First-principles data

wurtzite ZnO with In on 8.33% of the cation sites and compensating vacancies on 4.17% of the cation sites, stress-free, one quasi-random Zn42In4O48 cell | LDA (remark: the same calculation in r2SCAN+rVV10 missed its lab check) | optical permittivity perpendicular to c: 5.22 | optical permittivity along c: 5.20
cleavage of the Si–Si bond in the Si cluster model Si(SiH$_{3}$)F$_{2}$-SiH$_{3}$ by aqueous F⁻, no additional explicit waters, 1 M etchant, associative pathway | ωB97M-V/C-PCM//B3LYP-D4 (remark: this method missed its lab check; the change with temperature is unreliable; rough, as its top isn't a saddle; with so few waters the barrier may be far off) | log10 of the Eyring rate per bond in s⁻¹ (80 °C, 1 mol/L of etchant): 3.2
Si–Si bond scission in SiF$_{3}$-SiH$_{3}$ (Si cluster model) by aqueous F⁻ in the presence of NH$_{4}$⁺, 3 additional explicit water molecules, 1 M preassociated etchant, associative pathway | ωB97M-V/C-PCM//B3LYP-D4 (remark: this method missed its lab check; no saddle was found, so a constrained structure stands in for it) | Gibbs energy of the first transition state relative to the separated reactants (Si-F forms, 25 °C): 36.5 kJ/mol
Al on Si's site with added H near the interface of nitrided SiO2 on 4H-SiC(11-20), 2.1 Å on the 4H-SiC side of interface 1 | r2SCAN (remark: one site in one model; its depth differs with its charge; this method missed its lab check) | N-H bond length (charge state 0): 1.024 Å | harmonic N-H stretch wavenumber (charge state 0): 3403 cm-1 | anharmonic N-H stretch wavenumber (charge state 0): 3257 cm-1 | harmonic N-D stretch wavenumber (charge state 0): 2487 cm-1 | anharmonic N-D stretch wavenumber (charge state 0): 2408 cm-1